First-principles data

When Ag interstitial at the Lomer dislocation in Ge (Fd-3m) (Burgers vector 1/2⟨110⟩, line along ⟨110⟩, glide plane (001), core structure: 5/7 ring, one defect per 16.1 Å of line) is calculated with r2SCAN meta-GGA (remark: the crystal between the cell's cores is strongly sheared), the dNN(Ag), bulk, q = +1 is 2.60 Å and the Löwdin atomic charge on Ag in the bulk (q = +1) is 0.84 e. We ran rev-vdW-DF2//r²SCAN+rVV10 on the reaction O-H* + Hf(NEtMe)4 → O-Hf(NEtMe)3* + HNEtMe (first ligand exchange) on a-Ta2O5 (4.7 OH/nm²) (1.27 nm² supercell) (remark: r2SCAN+rVV10 missed its lab check on barriers; no saddle was found; one patch of a glass that a learned potential made) and found that its overall activation energy (maximum energy increase from any state to any later state, including desorption) is 0.73 eV. We ran r²SCAN with HSE06 band edges on substitutional vanadium on the aluminum site in GaAl3P4 (P-43m) (alloy with ordered site occupancies, growth conditions best suited to forming the defect, μ_V − μ_V(elemental) = -1.02 eV, μ_Al − μ_Al(elemental) = -0.67 eV) (remark: not checked against measurements) and found that its defect formation energy ΔHD,q (q = +2, EF = EV) is 1.25 eV, its defect formation energy ΔHD,q (q = +1, EF = EV) is 1.18 eV, its defect formation energy ΔHD,q (q = 0, EF = EV) is 1.54 eV, its defect formation energy ΔHD,q (q = -1, EF = EV) is 3.66 eV, its defect formation energy ΔHD,q (q = -2, EF = EV) is 6.55 eV and its ΔHf (EF = E_VBM + Eg/2) is 1.54 eV. We ran r2SCAN meta-GGA on a Mn_Ta center in LiNbO3-type LiTaO3 and found that its d_min(Mn–O), q = +2 is 1.66 Å, its off-center distance of the Mn dopant, charge state +2 is 0.07 Å, its d_min(Mn–O), q = -1 is 1.87 Å, its off-center distance of the Mn dopant, charge state -1 is 0.02 Å, its d_min(Mn–O), q = -2 is 1.91 Å and its off-center distance of the Mn dopant, charge state -2 is 0.02 Å.